According to HSE06 on r²SCAN geometries, an extra Al atom in amorphous SiOₓ with x = 1.75 (charge +1, Fermi level at mid-gap, mean over cells' lowest sites) (remark: not checked against measurements; the glass is a bond-switching model) has a solution energy relative to a free aluminum atom of -1.81 eV.
At the DFT-HSE06 level, tetragonal Pt-Al compound Pt3Al (P4/mbm) (r2SCAN structure) shows a ρλ along the a axis at constant λ of 12.7 ×10⁻¹⁶ Ω m², a resistivity–mean free path product for transport along c, constant-λ approximation of 19.3 ×10⁻¹⁶ Ω m² and a resistivity × mean free path (constant MFP, based on direction-averaged conductivity) of 14.4 ×10⁻¹⁶ Ω m².
At the r²SCAN+rVV10 level, the reaction Si(OH)(OtBu)3 → C12H27O4Si* + H* (by O-H scission, opening one of the surface's Si-O bonds; Si(OH)(OtBu)3 = tris(tert-butoxy)(hydroxy)silane) on methyl-terminated amorphous SiO2 with residual OH (2.8 Si-CH3 and 1.4 OH per nm²), a model of SiOCH (1.45 nm² cell) (remark: one patch of a glass that a learned potential made; the slab may have a lower form) shows a transition-state Bader charge of the reacting Si atom of 3.34 e and a transition-state Bader charge of the reacting H atom of 0.66 e.
According to scalar-relativistic Hartree-Fock, an isolated system of one neutral helium atom and one neutral antimony atom (lowest electronic state found, head-on collision, by centre-of-mass energy) (remark: not checked against measurements) has a distance of closest approach at 1 eV of 2.197 Å, a distance of closest approach at 3 eV of 1.749 Å, a distance of closest approach at 10 eV of 1.233 Å, a distance of closest approach at 30 eV of 0.957 Å, a distance of closest approach at 100 eV of 0.686 Å and a distance of closest approach at 300 eV of 0.462 Å.
According to ωB97M-V/SMD//B3LYP-D4, the aqueous cleavage of the Ge-O bond of Ge(OH)3-OSiH3 (a cluster model of SiGe's oxide) by acid hydrolysis with H3O⁺ (3 further explicit waters, etchant at 1 mol/L, associative path) (remark: this method missed its lab check; probably too high, as the hydronium must stay beside the bond) has a Gibbs free energy of the reactant complex relative to the separated reactants at 25 °C of 29.9 kJ/mol, a G(TS1) − G(separated reactants) for Ge–O formation at 25 °C of 49.3 kJ/mol, a Gibbs energy change from the separated reactants to the first intermediate (adduct) at 25 °C of 46.2 kJ/mol, a relative free energy at 25 °C of the adduct formed as the second intermediate, with the sum of the isolated reactants set to zero of 56.4 kJ/mol, a free energy of the third transition state (Ge-O bond breaking with hydrogen transfer) with respect to the isolated reactants at 25 °C of 59.4 kJ/mol and a ΔG of the product complex vs. separated reactants (25 °C) of 47.3 kJ/mol.
At the scalar-relativistic PBE0 level, an isolated pair of neutral Si and K atoms (lowest electronic state found, head-on collision, by centre-of-mass energy) (remark: not checked against measurements) shows a distance of closest approach at 1000 eV of 0.4304 Å and a distance of closest approach at 3000 eV of 0.2674 Å.
According to dielectric-dependent range-separated hybrid r²SCAN, Y adsorbed on free-standing single-layer 2H-MoTe2 (remark: such values missed their lab check) has a charge-state transition level (+1/+2) referenced to the VBM of 0.37 eV, a charge-state transition level (+1/+2) under the CBM of 1.54 eV, a charge-state transition energy E(+2/+1) on the absolute vacuum scale of -5.03 eV, a charge-state transition level (0/+1) referenced to the VBM of 1.12 eV, a donor ionization energy (0/+1) of 0.78 eV and a charge-state transition energy E(+1/0) on the absolute vacuum scale of -4.28 eV.
At the r²SCAN + harmonic transition-state theory level, a near-interface Ga dangling bond with three N back-bonds at SiO2 on both polar faces of Al0.25Ga0.75N (0.6 Å into the Al0.25Ga0.75N from interface 1, the metal face, (0001), of Al0.25Ga0.75N against SiO2, total charge 0, reaction: Ga• + H2O → Ga-OH + H) (remark: one path at one site in one model; the released atom ends up bonded, not free; may include a change elsewhere in the stack; the reactants have a lower arrangement; only H's modes are counted, with one too many at the saddle; no tunnelling; not checked against measurements) shows a forward kinetic isotope effect, k_H/k_D, at 125 °C of 4.3 and a forward kinetic isotope effect, k_H/k_D, at 400 °C of 2.0.
At the LDA on r²SCAN+rVV10 geometries level, a free-standing rutile (P42/mnm) TiO2(001) slab with 10 cation layers (bare) (remark: not checked against measurements; these methods wrongly put other TiO2 phases below rutile) shows an energy relative to bulk rutile (P42/mnm) of 416.6 meV per cation.
At the r²SCAN+rVV10 on rescaled r²SCAN geometries level, the V_Al–Cl complex in cubic Sc-Al compound ScAl (Pm-3m) (Cl next to 1 Al and 4 Sc, including the vacancy's formation, Cl taken from HCl with release of H2, removed Al referred to the pure element) (remark: not checked against measurements) shows a heat of solution without zero-point correction of 1.03 eV and a heat of solution with the ZPE correction calculated in r2SCAN of 1.03 eV.
At the rev-vdW-DF2 level, one Ir atom on free-standing monolayer 1H-TaS2 with O in place of one S of the upper face (where it lands from above) (remark: the same calculation in r2SCAN+rVV10 missed its lab check) shows an atom height above the monolayer mid-plane of 1.68 Å.
At the r²SCAN+rVV10//rev-vdW-DF2 level, the reaction IrCp(CO)2(g) + 5/6 O3(g) → Ir(s) + 5/6 CpH(g) + 17/6 CO(g) + 5/6 O2(g) (remark: this method missed its lab check, putting depositions too far uphill) shows an electronic reaction energy ΔE_r of -0.86 eV, a ΔG_rxn (200 °C, each gas at 1 bar) of -2.91 eV, a ΔG_rxn (300 °C, each gas at 1 bar) of -3.31 eV and a ΔG_rxn (400 °C, each gas at 1 bar) of -3.69 eV.
At the HSE06 on r²SCAN geometries level, a Zn atom (neighbours O at 1.89, 1.89 and 1.93 Å; H at 1.86 Å; nearest metal Zn at 2.86 Å; 1.86 Å from the defect) at interstitial H (charge 0; as H on metal; nearest metals Zn at 1.7 Å, Zn at 1.9 Å, Zn at 2.7 Å, In at 2.8 Å and Zn at 2.8 Å) in amorphous indium gallium zinc oxide with an atomic ratio of In:Ga:Zn = 1:3:2 (remark: a learned potential made the glass; the isotropic part lacks core polarization; this form is never the stable one in HSE06) shows a zinc-67 isotropic hyperfine constant of -40.8 MHz, a principal ⁶⁷Zn HFCC (smallest in magnitude) of -30.3 MHz, a principal ⁶⁷Zn hyperfine coupling constant of intermediate magnitude of -41.6 MHz and a largest-magnitude ⁶⁷Zn A-tensor principal component of -50.5 MHz.
According to DFT-HSE06, Hf0.5Zr0.5O2:Be (9.38 cat%) in the monoclinic P21/c phase with compensating V_O on 4.69% of sites (stress-free, one quasi-random Zr15Hf14Be3O61 cell) (remark: not checked against measurements) has an average high-frequency dielectric constant ε_∞ of 4.16.
According to r²SCAN+rVV10 with HSE06 band edges, interstitial As in 2H-WSe2 (P63/mmc) (with the pure elements as reservoirs) (remark: a lower state may be missing; not checked against measurements) has a formation energy with the Fermi level at midgap of 3.97 eV and an energetically most favorable charge state, Fermi level halfway between VBM and CBM of -1 e.
According to rev-vdW-DF2, Si2H6 adsorbed on Mo(111) (remark: this method missed its lab check; some starts fell apart, so it may be short-lived) has an adsorption energy ΔE_ads (exothermic negative) of -2.02 eV and a formation energy referenced to gas-phase SiH4 and H2 of -1.91 eV.
At the r²SCAN+rVV10 in VASP level, H2O on (111)-oriented diamond with a single hydrogen atom bonded to every surface carbon (coverage 1.14 per nm², intact) (remark: not checked against measurements) shows an adsorbate binding energy E_b (more negative = stronger binding) of -0.13 eV.
At the r²SCAN+rVV10 on rev-vdW-DF2 geometries level, an ordered monolayer of the phosphonic acid C8H19O3P (R-PO(OH)2 → RPO3H* + H*, R = octyl, H* on a surface anion) on clean (-111) surface of monoclinic HfO2 (4.58 molecules per nm², 2 per cell) (remark: not checked against measurements; a proton has passed between the heads, so the equation gives their average form) shows a SAM formation energy per molecule vs the unfunctionalized surface and gas-phase precursor (negative if exothermic) of -3.52 eV.
According to r²SCAN with semicore states, an O atom (bonded to 1 In, 1 Ga and 1 Zn at 1.87 to 2.19 Å) in amorphous indium gallium zinc oxide with an atomic ratio of In:Ga:Zn = 2:2:1 (defect-free, quenched sample 4) (remark: such values missed their lab check; a learned potential made the glass) has a ¹⁷O quadrupolar coupling constant C_Q of 4.29 MHz.
At the a collision-limit estimate on r²SCAN-D4//PBE0-D3(BJ) with Lindemann falloff level, the gas-phase reaction Al(CH3)ClF → Al(CH3)F + Cl (remark: not checked against measurements) shows a lg(k_upper / s⁻¹) at 300 °C, 100 Pa of N2 of -28.3.
At the scalar-relativistic PBE0 level, an isolated system of one neutral beryllium atom and one neutral iodine atom (lowest electronic state found, relative to the separate atoms) (remark: not checked against measurements) shows a potential energy of interaction with the atoms 0.125 Å apart of 9670.8 eV, a potential energy of interaction with the atoms 0.15 Å apart of 7064.4 eV, a potential energy of interaction with the atoms 0.2 Å apart of 4170.5 eV, a potential energy of interaction with the atoms 0.25 Å apart of 2630.3 eV, a potential energy of interaction with the atoms 0.35 Å apart of 1205.7 eV and a potential energy of interaction with the atoms 0.4 Å apart of 871.9 eV.
At the DFT-PBEsol level, Cu in place of Al at the RuAl(110) / TiN(111) (Ti-terminated) coincidence interface (one solute atom per 1.64 nm², matched at 13:21 surface cells, rotated by 11.3°, TiN strained by 1.7% and -1.2%) (remark: the same calculation in r2SCAN missed its lab check; an idealized interface, with no sites tried inside the TiN; the conductor would break within itself first) shows a change in Griffith work of interfacial separation per solute atom (Rice-Wang, negative if embrittling), solute on the TiN fracture surface of 1.86 eV.
According to B2GP-PLYP-D3(BJ)//ωB97X-D3(BJ), the gas-phase dissociative ionization e⁻ + GeCl3(NHtBu) → GeCl3⁺ + NHtBu + 2 e⁻ (remark: not checked against measurements) has a thermochemical threshold at 0 K of 11.92 eV.
At the LAK on r²SCAN geometries level, an O atom (bonded to 2 In and 1 Ga; 3.59 Å from the defect) at interstitial H (charge -1; as a hydroxyl; nearest metals Zn at 2.3 Å, Zn at 2.5 Å, Ga at 2.6 Å, Zn at 2.6 Å and Ga at 2.7 Å) in non-crystalline InGaZnO4 (remark: such values missed their lab check; a learned potential made the glass; metals trap two of the electrons, and in HSE06 such forms are almost never as stable as charge +1) shows a ¹⁷O quadrupolar coupling constant C_Q of 4.76 MHz.
According to transition-state theory on r²SCAN+rVV10, the reaction N-[C2H6ClSi]* + Hf(NMe2)4 → N-Hf(NMe2)3* + [C2H6ClSi]NMe2 (Hf(NMe2)4 = tetrakis(dimethylamido)hafnium) at a full inhibitor layer of dichlorodimethylsilane (bound by SiMe2Cl2 + H* → SiC2H6Cl* + HCl; 2.6 per nm²) on amorphous Si3N4, surface groups: 4.3 NH2/nm² + 4.3 NH/nm² (1.16 nm² cell, gas at 10 Pa) (remark: not checked against measurements; from a constrained structure, not a true saddle; its edge-sharing tetrahedra may be unusually reactive; one patch of a glass that a learned potential made; the slab has a lower form; with estimated vibrations) has a log10 of the pre-exponential factor for the reaction from the adsorbed state in s⁻¹ at 250 °C of 8.6 and a decadic logarithm of the rate coefficient in s⁻¹ for reaction out of the adsorbed state at 250 °C of -36.1.
According to DFT-r2SCAN, the 12 O atoms (those within 4 Å of the defect) at interstitial H (charge -1; as H on metal; nearest metals Zn at 1.7 Å, Zn at 1.7 Å, Zn at 1.8 Å, In at 2.9 Å and Zn at 3.3 Å) in amorphous In-Ga-Zn oxide (In:Ga:Zn = 5:1:6) (remark: not checked against measurements; a learned potential made the glass; usually not the lowest form at this charge; includes a lasting rearrangement of the glass; without the cell's charged background, about 0.2 eV higher per unit of positive charge) has a mean O 1s ΔBE (initial state, same atoms, defective minus defect-free) of -0.10 eV.
At the ωB97M(2)//PBE0-D3(BJ) level, the gas-phase reaction GeI4 + H2O → GeI3(OH) + HI (remark: not checked against measurements; the barrier from the reactants' complex may be much higher) shows an enthalpy of activation at 298 K (one step, relative to separated reactants) of 103.3 kJ/mol.
At the binary-encounter-Bethe (BEB) theory on Hartree-Fock orbitals with an ωB97M-V threshold level, gaseous V(O)H2 (name: dihydridooxovanadium) (remark: not checked against measurements; its ionization threshold is unsure; Hartree-Fock's electronic state may differ from DFT's) shows a total EI cross section (10 eV) of 0.0718 Å², a total EI cross section (12 eV) of 0.393 Å², a total EI cross section (15 eV) of 1.14 Å², a total EI cross section (20 eV) of 2.58 Å², a total EI cross section (30 eV) of 4.38 Å² and a total EI cross section (50 eV) of 5.72 Å².
According to rev-vdW-DF2, Pt single atom + V_S(top) in free-standing 1H-NbS2 monolayer (where it lands from above) (remark: the same calculation in r2SCAN+rVV10 missed its lab check) has an atom height above the monolayer mid-plane of 1.58 Å.
According to RPBE, the Σ3 (110)/(114) [1-10] asymmetric tilt GB in bcc Nb (remark: the same calculation in r2SCAN missed its lab check) has a grain boundary energy of 1.023 J/m^2.
At the RPBE on rescaled r²SCAN geometries level, an isolated 1.13 nm thick (11-20) slab of hexagonal molybdenum phosphide (MoP) (P-6m2) (7 atomic layers, 300 K, current along [1-100]) (remark: not checked against measurements; functionals differ widely on its moments; very sensitive to the Fermi level) shows a ballistic-limit G/W (chemical potential shift Δμ = -0.2 eV) of 5.97 G₀/nm, a ballistic-limit G/W (chemical potential shift Δμ = -0.1 eV) of 4.74 G₀/nm, a ballistic-limit G/W (chemical potential shift Δμ = +0.1 eV) of 4.95 G₀/nm and a ballistic-limit G/W (chemical potential shift Δμ = +0.2 eV) of 5.70 G₀/nm.
At the ωB97M-V/C-PCM//B3LYP-D4 level, the aqueous cleavage of the Si-N bond of SiF3-NHSiH3 (a cluster model of silicon nitride) by HF with acetic acid (3 further explicit waters, etchant at 1 mol/L, its parts already together, associative path) (remark: this method missed its lab check) shows a Gibbs free energy of the reactant complex relative to the separated reactants at 25 °C of 30.4 kJ/mol, a Gibbs free energy of the first transition state (Si-F bond formation and H transfer) relative to the separated reactants at 25 °C of 47.1 kJ/mol, a Gibbs energy change from the separated reactants to the first intermediate (adduct) at 25 °C of 16.1 kJ/mol, a ΔG(TS2, 2 H transfers) vs. separated reactants at 25 °C of 21.1 kJ/mol, a relative free energy at 25 °C of the adduct formed as the second intermediate, with the sum of the isolated reactants set to zero of -16.9 kJ/mol and a ΔG‡ for Si-O bond formation via TS3 measured from the separated reactants at 25 °C of -10.9 kJ/mol.